NbW6Mo (P4/mmm), neutral Mo-on-W antisite (site 3 of 3), 32-atom cell by DFT-r2SCAN → N(E) within ~0.4 eV of EF 0.400 states/eV per atom
BaTi4O6 (P4/mmm), neutral titanium monovacancy (V_{Ti}) (5-fold site), 33 atoms per supercell by DFT-r2SCAN → N(E) within ~0.4 eV of EF 0.356 states/eV per atom
MgAuBiTe3 (P21/m), Cd substituting for Mg, 1 in 4 by DFT-HSE06 → substitutional energy 0.9 eV
Pd13Si2 (P-1), (010) surface, 12.0 Å film by r2SCAN+SOC → N(E) within ~0.2 eV of EF 0.673 states/eV per atom
alpha-Ga4GeO8, sulfur atom occupying an oxygen lattice site (S_{O}) (next to 2 Ga and 1 Ge), doped with 6.25% sulfur by DFT-HSE06 → calculated widest gap in the density of states around EF 3.135 eV, calculated occupied-unoccupied gap 3.135 eV
CaCoNi2Ga4 (R-3m), (11-20)-oriented surface, 4.0-Å-thick slab by DFT-r2SCAN → mean nearest-neighbor separation 2.464 angstrom, slab thickness between the outermost nuclei 2.411 angstrom, separation of the closest pair of atoms 2.369 angstrom
ScCo2Sn (P4/mmm) by MACE-MPA-0 (machine-learned potential) → elastic constant C44 54.78 GPa, isotropic Poisson ratio (VRH) 0.297, speed of sound (longitudinal, polycrystalline) 4.935 km s⁻¹, polycrystalline transverse sound velocity 2.651 km s⁻¹, Debye characteristic temperature from elastic data 358.2 K
TaTi2SnS8 (C2/m) by rVV10 → N(E) within ~0.4 eV of EF 0.413 states/eV per atom
Hf3C2Sb (P63/mmc) by optB88-vdW → N(E) within ~0.4 eV of EF 0.346 states/eV per atom
YbAl2Si2 (P-3m1), neutral aluminum monovacancy (V_{Al}), supercell size: 30 atoms, reference: pure elements by DFT-r2SCAN (remark: doubtful) → formation energy 2.0 eV
Ag2Cu2In (R-3m), (10-11)-oriented surface, 10.0-Å-thick slab by DFT-PBEsol → surface energy 0.6 J/m^2
GeSi3C3Sn (P3m1), neutral Ge interstitial, 48-atom cell by r2SCAN+SOC (remark: doubtful: the cells may differ in a second way, such as a distortion that only some of them made, so their differences needn't come from the stated change) → N(E) within ~0.4 eV of EF 0.103 states/eV per atom
RuIr3Co (C2/m), (100)-oriented surface, 9.7-Å-thick slab by vdW-DF2 → magnetic moment 0.3 μB/atom
CdHg2S2Se (Cmc21) by DFT-r2SCAN → ΔEf -0.4 eV/atom
Ba2Pd4CuSn3 (P-4m2), cesium atom occupying a barium lattice site (Cs_{Ba}), sublattice concentration 1/8 by DFT-HSE06 → N(E) within ~0.4 eV of EF 0.465 states/eV per atom
Cs5CuSb2 (R-3m), (10-10)-oriented surface, 9.2-Å-thick slab by DFT-r2SCAN → surface energy 0.3 J/m^2